Calculated properties

otherwise hydrogen-terminated Si(001) 2x1 surface, reaction Cl* + H* → HCl(g) (recombinative desorption) at neighbouring atoms of two dimers in one row (Si-Cl and Si-H), 2.36 nm² simulation cell by RPBE//r2SCAN+rVV10 (remark: not checked against measurements) => E$_{rxn}$ to fully separated products 2.75 eV